Computed values

Within ωB97M-V//ωB97X-D3(BJ), gaseous BiH3 (name: bismuth trihydride) (remark: not checked against measurements) is found to have a vertical ionization potential of 9.84 eV and an adiabatic ionisation energy to the rearranged cation of 8.30 eV. gaseous W(NtBu)2 (name: bis(tert-butylimido)tungsten) was studied in B2GP-PLYP-D3(BJ)//ωB97X-D3(BJ) (remark: not checked against measurements; spin-contaminated), where its vertical ionization potential equals 6.70 eV and its adiabatic ionization energy (AIE) equals 6.57 eV. gaseous SnCl4(NCMe) (name: (acetonitrile)tetrachlorotin) was studied in ωB97M-V//ωB97X-D3(BJ) (remark: not checked against measurements), where its vertical ionization potential equals 10.95 eV, its adiabatic ionization energy (AIE) equals 9.78 eV, its vertical electron affinity equals 0.70 eV, its adiabatic electron affinity (optimised anion fragmented but still loosely held together) equals 2.60 eV and its vertical detachment energy of the anion (weakly bound fragments) equals 4.14 eV. Within r2SCAN-D4//ωB97X-D3(BJ), gaseous tBuF (name: tert-butyl fluoride) (remark: this method's mean absolute error is over its lab check's limit) is found to have a vertical ionization potential of 11.00 eV. Within r2SCAN-D4//ωB97X-D3(BJ), gaseous W(OH)4 (name: tetrahydroxotungsten) (remark: not checked against measurements) is found to have a vertical ionization potential of 6.97 eV, an adiabatic ionization energy (AIE) of 6.40 eV, an adiabatic EA of 0.54 eV and a vertical detachment energy (VDE) of the anion of 1.27 eV. Within ωB97M-V//ωB97X-D3(BJ), gaseous FeCpCl (name: chloro(cyclopentadienyl)iron) (remark: not checked against measurements) is found to have a vertical ionization potential of 8.64 eV, a vertical electron affinity of 1.19 eV, an adiabatic EA of 1.27 eV and a vertical detachment energy (VDE) of the anion of 1.28 eV. gaseous GeMeF3 (name: trifluoro(methyl)germane) was studied in B2GP-PLYP-D3(BJ)//ωB97X-D3(BJ) (remark: not checked against measurements), where its vertical ionization potential equals 13.16 eV, its adiabatic ionization energy (AIE) equals 11.94 eV, its adiabatic EA equals 0.34 eV and its vertical detachment energy (VDE) of the anion equals 2.68 eV. Within r2SCAN-D4//ωB97X-D3(BJ), gaseous GaMe2(SiMe3) (name: dimethyl(trimethylsilyl)gallium) (remark: not checked against measurements) is found to have a vertical ionization potential of 7.95 eV, an adiabatic ionization energy (AIE) of 7.20 eV, an adiabatic EA of 0.31 eV and a vertical detachment energy (VDE) of the anion of 0.96 eV. Within r2SCAN-D4//ωB97X-D3(BJ), gaseous PH2(NHMe) (name: (methylamino)phosphine) (remark: not checked against measurements) is found to have a vertical ionization potential of 9.10 eV and an adiabatic ionization energy (AIE) of 7.96 eV. gaseous GeFI2 (name: fluorodiiodogermyl radical) was studied in B2GP-PLYP-D3(BJ)//ωB97X-D3(BJ) (remark: not checked against measurements), where its vertical ionization potential equals 8.76 eV, its adiabatic ionization energy (AIE) equals 8.01 eV and its adiabatic EA equals 3.72 eV. Within B2GP-PLYP-D3(BJ)//ωB97X-D3(BJ), gaseous VCl3(OEt) (name: trichloro(ethoxo)vanadium) (remark: not checked against measurements) is found to have a vertical ionization potential of 7.87 eV, an adiabatic ionization energy (AIE) of 7.67 eV, a vertical electron affinity of 2.33 eV, an adiabatic EA of 2.95 eV and a vertical detachment energy (VDE) of the anion of 3.39 eV. gaseous SeOCl (name: chlorooxoselenium) was studied in ωB97M-V//ωB97X-D3(BJ) (remark: not checked against measurements), where its vertical ionization potential equals 9.73 eV, its adiabatic ionization energy (AIE) equals 9.57 eV and its vertical electron affinity equals 1.81 eV. gaseous IrF(CO)2 (name: dicarbonylfluoroiridium) was studied in PBE0-D3(BJ)//ωB97X-D3(BJ) (remark: not checked against measurements), where its vertical ionization potential equals 9.79 eV, its adiabatic ionization energy (AIE) equals 9.61 eV, its vertical electron affinity equals 1.33 eV, its adiabatic EA equals 1.85 eV and its vertical detachment energy (VDE) of the anion equals 2.44 eV. Within r2SCAN-D4//ωB97X-D3(BJ), gaseous SnH2Br2 (name: dibromodihydridotin) (remark: not checked against measurements; an electronic state is unsure) is found to have a vertical ionization potential of 10.02 eV. gaseous GeF2Br2 (name: dibromodifluorogermane) was studied in CCSD(T)//ωB97X-D3(BJ), where its vertical ionization potential equals 11.62 eV. gaseous HNO3 (name: nitric acid) was studied in PBE0-D3(BJ)//ωB97X-D3(BJ), where its vertical ionization potential equals 12.36 eV. gaseous TaCl2Br (name: bromodichlorotantalum) was studied in B2GP-PLYP-D3(BJ)//ωB97X-D3(BJ) (remark: not checked against measurements; a ground state's spin is unsure), where its vertical ionization potential equals 7.53 eV, its adiabatic ionization energy (AIE) equals 7.28 eV and its adiabatic EA equals 1.44 eV. Within r2SCAN-D4//ωB97X-D3(BJ), gaseous GeH2(NMe3) (name: dihydrido(trimethylamine)germanium) (remark: not checked against measurements) is found to have a vertical ionization potential of 7.47 eV, an adiabatic ionization energy (AIE) of 6.87 eV, an adiabatic electron affinity (optimised anion fragmented but still loosely held together) of 0.21 eV and a vertical detachment energy of the anion (weakly bound fragments) of 1.48 eV. Within ωB97M-V//ωB97X-D3(BJ), gaseous HfI3 (name: hafnium triiodide) (remark: not checked against measurements) is found to have a vertical ionization potential of 7.49 eV and an adiabatic ionization energy (AIE) of 7.39 eV. Within B2GP-PLYP-D3(BJ)//ωB97X-D3(BJ), gaseous CoMe(CO)3 (name: tricarbonyl(methyl)cobalt) (remark: not checked against measurements; the double hybrid and the other functionals disagree; a ground state's spin is unsure) is found to have a vertical ionization potential of 8.58 eV and an adiabatic ionization energy (AIE) of 8.45 eV. gaseous ReBr4 (name: rhenium tetrabromide) was studied in r2SCAN-D4//ωB97X-D3(BJ) (remark: not checked against measurements), where its vertical ionization potential equals 7.95 eV, its adiabatic ionization energy (AIE) equals 7.55 eV, its vertical electron affinity equals 2.41 eV, its adiabatic EA equals 3.22 eV and its vertical detachment energy (VDE) of the anion equals 3.90 eV. gaseous RhH3 (name: rhodium trihydride) was studied in r2SCAN-D4//ωB97X-D3(BJ) (remark: not checked against measurements), where its vertical ionization potential equals 9.39 eV, its adiabatic ionisation energy to the rearranged cation equals 8.72 eV, its vertical electron affinity equals 0.20 eV, its adiabatic EA equals 0.45 eV and its vertical detachment energy (VDE) of the anion equals 2.71 eV. gaseous Si(NHtBu)2 (name: bis(tert-butylamido)silicon) was studied in B2GP-PLYP-D3(BJ)//ωB97X-D3(BJ) (remark: not checked against measurements), where its vertical ionization potential equals 7.93 eV and its adiabatic ionization energy (AIE) equals 7.29 eV. gaseous Rh(C5Me5)(CO)2 (name: dicarbonyl(pentamethylcyclopentadienyl)rhodium) was studied in ωB97M-V//ωB97X-D3(BJ) (remark: not checked against measurements), where its vertical ionization potential equals 6.79 eV, its adiabatic ionization energy (AIE) equals 6.52 eV, its adiabatic EA equals 0.27 eV and its vertical detachment energy (VDE) of the anion equals 1.05 eV.